DFT results

Calculations on a surface Zr atom (bonded to 6 O, and to Cl of the adsorbate; 1.6 Å below the adsorbate-free surface's top heavy atom; one of 2 alike) beside the adsorbed product of the step O-H* + TiCl4 → O-TiCl3* + HCl on hydroxylated monoclinic ZrO2(-111) surface (4.5 bridging OH/nm²) (coverage 0.75 per nm²) with PBEsol ΔSCF on r2SCAN+rVV10 geometries (remark: its lab check passed, but had no case like this; its calibration, in a metal, may not carry over; the product may have lower forms; less sure for a transition metal in a compound) yield a core-level Zr 3d5/2 binding energy (from the vacuum level of the adsorbate-free surface, calibrated to one measured line) of 185.83 eV.